According to HSE06, KNa2AlH6 (space group R3) has a calculated lowest direct bandgap of 4.31 eV and a calculated E_gap with SO coupling of 3.85 eV. At the r2SCAN level, CsRe3O6F10 (space group P-1, triclinic) shows an effective electron mass m*e (∥ [10−1]) of 12 m_0. At the HSE06 level, LiZn2InS4 (space group I-42m, tetragonal) shows a calculated bandgap energy of 3.23 eV. According to r2SCAN shifted to the HSE06 gap, tetragonal PdS has an ordinary index no at 589 nm (E ⊥ c) of 4.60 and a refractive index for 589 nm light polarised parallel to the c-axis of 5.39. At the r2SCAN level, RbCoRhS3 (space group P2_1/m, monoclinic) shows an energy above the hull (EAH) of 12 meV/atom, an E_coh of 4.08 eV atom⁻¹ and a density of 4.43 g/cm3. At the HSE06 level, C5H9Cl2N3 (space group P21/c) shows a calculated lowest direct bandgap of 4.15 eV and a calculated E_gap with SO coupling of 4.15 eV. According to HSE06, CsIr(PO4)2 (space group R-3, rhombohedral) has a calculated bandgap energy of 1.04 eV. At the r2SCAN+rVV10 level, Cs2ScBr5 (space group I4mm, tetragonal) shows a magnitude of the Sc quadrupole coupling constant of 17.3 MHz and a maximum scandium nuclear quadrupole resonance (NQR) frequency of 3.72 MHz. At the r2SCAN level, Ca2LaMg9 (space group R-3m, rhombohedral) shows a calcium 3d density of states at the Fermi energy per eV per calcium atom of 0.88, a lanthanum 5d density of states at the Fermi energy per eV per lanthanum atom of 1.47 and a lanthanum 4f density of states at the Fermi energy per eV per lanthanum atom of 0.13. At the r2SCAN level, La3Ge2Si2 (space group C2/m, monoclinic) shows a Bader volume averaged over La sites of 23.9 Å^3, a Bader volume averaged over Ge sites of 30.0 Å^3 and a Bader volume averaged over Si sites of 21.8 Å^3. At the r2SCAN level, NiAlP (space group F-43m, cubic) shows a CIELAB lightness L* of 70, an a* of 1, a colour coordinate b* of -5 and a chroma C* of 5. At the HSE06 level, C12H18N2S4 (space group P2_1/c, monoclinic) shows a calculated bandgap energy of 4.88 eV. According to r2SCAN, Sr2InSn (space group P4/mmm) has a number of 5p electrons per tin atom in filled states of 3.5 and an EF-referenced center of mass of the occupied Sn 5p partial DOS of -1.63 eV. At the r2SCAN level, Ce3Ga4Cl (space group I4/mcm) shows a number of 4p electrons per gallium atom in filled states of 2.1, an EF-referenced center of mass of the occupied Ga 4p partial DOS of -2.36 eV, a number of 3p electrons per chlorine atom in filled states of 5.1 and an EF-referenced center of mass of the occupied Cl 3p partial DOS of -6.86 eV. At the r2SCAN level, RbCO3 (space group C2/c) shows a closest C–O contact distance of 1.24 Å and a closest Rb–O contact distance of 2.85 Å. At the r2SCAN shifted to the HSE06 gap + SOC level, Na6CaI8 (space group Fm-3m, cubic) shows a long-wavelength refractive index of 1.86, an ε∞ of 3.47, a refractive index at a wavelength of 589 nm of 1.92, a νd of 24, a photon energy hν at the 1 per micron onset of direct absorption of 4.58 eV and a calculated excess of the optical onset over the energy gap of 0.03 eV. According to r2SCAN+rVV10, EuHI (space group P4/nmm, tetragonal) has a compression modulus of 23 GPa. At the r2SCAN level, Pt4AlSi3 (space group Pm, monoclinic) shows a reflectance at 450 nm of 47 %, a reflectance at 550 nm of 44 %, a reflectance at 633 nm of 44 % and a reflectance at 650 nm of 44 %. At the r2SCAN level, Sr2MgRh4Sb3 (space group P-4m2) shows a reflection dip wavelength λ_dip of 660 nm and a reflectivity at the bottom of the spectral dip of 51 %. At the r2SCAN+rVV10 level, K3PmAc2S6 (space group C2/m) shows a valence-band separation Ev1 − Ev2 of 0.00 eV. At the r2SCAN shifted to the HSE06 gap level, NaTlReF6 (space group P-31c, trigonal) shows a long-wavelength refractive index of 1.54, an ε∞ of 2.37, a refractive index at a wavelength of 589 nm of 1.56, a birefringence in the long-wavelength limit of 0.001, a double refraction for 589 nm light of 0.001 and a νd of 46. According to r2SCAN, SrIrInGa (space group R3m, rhombohedral) has an Im ε_inter at ħω = 3 eV of 4.6 and an Im ε_inter at ħω = 5 eV of 5.9. At the r2SCAN level, PtGa2Al (space group Cmcm, orthorhombic) shows a Drude plasma frequency of 5.38 eV, an RMS Fermi velocity of 8.36 ×10⁵ m/s, a product of resistivity and mean free path of 15.3 ×10⁻¹⁶ Ω m², a lowest Drude plasma frequency of 4.69 eV, a maximum Drude plasma frequency of 6.19 eV and a resistivity scaling figure of merit ρλ for the best axis of 12.0 ×10⁻¹⁶ Ω m². At the r2SCAN level, La5Ga3 (space group P4/ncc, tetragonal) shows a Fermi-level density of states of 0.77 per eV per atom.